Formula & Symmetry & System & Theory & Remark & Magnetization M [μ_B/atom] \\
\hline
Ag6 Au2 Mn1 & #2 & uniaxially strained by +2% along [100] & HSE06 & - & 0.51 \\
Pd3NiAu2 & P4/mmm & spins alternating (100) planes & PBEsol & - & 0.00 \\
ordered MnSe$_{0.2}$Te$_{0.8}$ & #119 & - & TM & not the ground state & 2.50 \\
F3 Mn1 Tl1 & #221 & - & LDA & - & 0.00 \\
Ba2FeBiO6 & Fm-3m & - & r²SCAN & not the ground state; doubtful & 0.31 \\
Al6 Cr6 Mn1 & #71 & keeping the MnCr$_{6}$Ga$_{6}$ lattice & LDA & doubtful & 0.25 \\
Cu3 Ti1 & #221 & - & PBEsol & - & 0.26 \\
B20 CrGe & - & - & LDA & - & 0.41 \\
Co5 Mo2 Rh1 & #38 & - & PBEsol & - & 0.20 \\
Co5 Cu1 In6 & #65 & - & BLYP & - & 0.21 \\
Al4 Pt2 V1 & #166 & +3% [1$\bar{1}$00] uniaxial strain, lateral dimensions fixed & PBEsol & not the ground state & 0.00 \\
Fe3 Ge4 Ru1 Y2 & #21 & - & r²SCAN & - & 0.57 \\
PuPd2Si2 & I4/mmm & +1.6% biaxial strain in the (110) plane & PBEsol & - & 0.00 \\
Co1 Fe1 Rh1 V1 & #47 & - & PBEsol & - & 0.30 \\
Hf5Mn4Cu & P4/mmm & - & HSE06 & - & 0.48 \\
Mn3 Mo1 Pd12 & #123 & under an applied pressure of 6 GPa & OFR2 & - & 0.86 \\
Co5 Mo1 & #65 & - & r²SCAN & - & 1.11 \\
Co1 Fe2 Mn1 Ni1 & #42 & uniaxially strained by +2% along [010] & HSE12s & - & 2.48 \\
AgCo4Ni3 & P3m1 & -2.25% biaxial strain in the (0001) plane, other dimensions held & HSE06 & doubtful: the run may have ended in a false, metastable or unconverged electronic or spin state & 1.29 \\
Ag1 Cu5 Ta2 Ti2 & #99 & - & PBEsol & - & 0.04 \\
C10H22MnN4O16P4 & P-1 & at 2.5 GPa & r²SCAN+rVV10+SOC & - & 0.09 \\
Fe1 Pt3 Rh2 & #156 & - & PBEsol & - & 0.44 \\
Gd1 Zn2 & #227 & - & r²SCAN & - & 0.00 \\
H6 Li1 Na2 V1 & #225 & - & v2-sregTM & - & 0.20 \\